DFT results

freestanding Hf0.5Zr0.5O2 membrane with (001) faces and 6 cation layers, derived from the polar oIII polymorph (Pca2_1), polar c axis, layer-by-layer Hf/Zr ordering, coverage of 4 H2O on each face with 1 H⁺ relocated from the positive to the negative face, both per 26 Å²
functional: r2SCAN+rVV10
remark: not checked against measurements
mean bond length in cation plane 1 from the P+ surface: 2.137 Å
mean bond length in cation plane 2 from the P+ surface: 2.142 Å
mean bond length in cation plane 3 from the P+ surface: 2.140 Å
mean bond length in cation plane 4 from the P+ surface: 2.140 Å
mean bond length in cation plane 5 from the P+ surface: 2.141 Å
mean bond length in cation plane 6 from the P+ surface: 2.136 Å